| compound | symmetry | system | functional | result |
|---|---|---|---|---|
| MgAl2O4 spinel | Fd-3m | W on Mg's site | r²SCAN | Q_Bader(W), q = +4 3.03 e; Q_Bader(W), q = +3 2.69 e; Q_Bader(W), q = +2 2.33 e; Q_Bader(W), q = +1 1.84 e; Q_Bader(W), q = 0 1.35 e; Q_Bader(W), q = -2 0.16 e |
| tetragonal GaAlSb2 | P-4m2 | W_Ga defect, ordered alloy | r2SCAN+rVV10 | Q_Bader(W), q = +1 0.58 e |